DFT results

Compound & Space group & Case & measured & Method & Result \\
\hline
Ga$_2$Al$_7$P$_3$As$_6$ & Cm & [100] axis strained by -4.5%, remaining dimensions unchanged & - & PBEsol & calculated E$_g$^dir 1.528 eV \\
ZrGa2-type Al$_2$Ti & - & [010] axis strained uniaxially by -1% & - & PBE & maximum first-shell Al–neighbour separation r$_{max}$ 2.890 Å; average lateral strain 0.237 % \\
FeK$_3$F$_6$ & Fm$\bar{3}$m & - & - & mBJ & net magnetic moment μ 0.5 μB per atom \\
Co$_2$Pt$_2$SiGe$_3$ & Pm & - & - & r2SCAN & calculated density 10.98 g/cm3; ⟨d$_{NN}$⟩ 2.350 Å; unit-cell edge length a 5.344 Å; b-axis lattice constant 3.520 Å; c-axis length 6.063 Å; angle between the a and c axes of the conventional cell 90.55 ° \\
In2GaS3 & - & sheet & - & HSE06@PBE & conduction band minimum below the vacuum level 3.9 eV \\
CdS & P6$_3$mc & [0001] axis strained uniaxially by +0.75% & unstrained CdS (sphalerite, F-43m): band gap = 2.42 eV (298 K) & HSE06@PBE & calculated bandgap 2.1 eV \\
zinc-blende AlP & F-43m & on the lattice of GaP & unstrained AlP (F-43m): smallest direct gap = 3.6 eV (298 K) & GW (G0W0@PBEsol) & calculated E$_g$^dir 4.313 eV \\
ScBiSb$_2$Te$_6$ & R3m & - & - & r2SCAN+D3(BJ) & calculated bandgap 0.7 eV \\